Within r2SCAN, the neutral Hf(Ga) defect in Hf4GaSnN2 [P-6m2, #187] (32-atom cell, chemical potentials of the pure elements) (remark: doubtful) is found to have a formation energy of 1.48 eV.